DFT results

formula; space group; case; measured; method; remark; result
RbCs₅Br₆; P2/m, #10; -0.8% [100] uniaxial strain; -; DFT (PBE); -; atomic volume 41.3 Å3/atom
RbAlO2; Fd-3m; +1.5% biaxial strain in the (110) plane; -; DFT-LDA; doubtful; directionally averaged hole effective mass (harmonic mean) 1.438 m_0
Pb₂TiBeSr; P4/nmm, #129; -; -; PET-OMat-S (machine-learned potential); -; lowest zone-center optical phonon frequency (negative if imaginary) 43.74 cm^-1
ZnMg₃O₄; P4/mmm, #123; 5 GPa; -; DFT (PBEsol); -; total (electronic + ionic) dielectric constant 11.5
ZrGeO₄; I-4m2, #119; -; ZrGeO4 (I41/a): bulk modulus 238 GPa; DFT (PBEsol); -; incompressibility 180 GPa
Zn₂AsI; R3m, #160; biaxial ε_∥ = +2%, (0001) plane; -; DFT (PBEsol); -; "unit-cell parameter a 4.239 angstrom; c lattice constant 21.21 angstrom; theoretical density 5.019 g cm⁻³; nearest-neighbor distance averaged over all atoms 2.486 angstrom; shortest As–X distance (X in the first shell) 2.345 angstrom; d_max from As to its first coordination shell 2.449 angstrom"
Ga₄TeSeS₂; -; two-dimensional crystal; -; DFT-LDA; doubtful; EA 4.23 eV
Nd3Co3Bi4; I-43d; -; -; DFT (PBE); 4f levels left out; calculated E_CBM − E_VBM over the mesh k-points only (may exceed the true E_g, taken as 0 if below 0.1 eV) 0.00 eV
InAlSe3; R-3c; -; -; MACE-MPA-0 (machine-learned potential); -; "single-crystal elastic constant C44 14.45 GPa; Poisson's ratio ν_H in the Hill approximation 0.393; aggregate compressional wave velocity V_P 3.555 km s⁻¹; transverse acoustic velocity v_T in polycrystalline form 1.494 km s⁻¹; Debye temperature from elastic wave velocities 175.6 K"
SnHfSr₂O₆; P4/mmm, #123; -; -; DFT (PBEsol); -; "unit-cell parameter a 4.096 angstrom; c lattice constant 8.130 angstrom; theoretical density 6.919 g cm⁻³; nearest-neighbor distance averaged over all atoms 2.201 angstrom; shortest Hf–X distance (X in the first shell) 2.048 angstrom; d_max from Hf to its first coordination shell 2.052 angstrom"
HgTe; P3221; +1% biaxial strain in the (0001) plane; unstrained HgTe (phase not stated): electron mass 0.03 m_e (bulk, approximate value); DFT (r2SCAN); -; electron band mass 0.46 m_0
NbLaBa₂O₆; C2/m, #12; -; -; MACE-MPA-0 (machine-learned potential); -; ΔH_f -3.13 eV atom⁻¹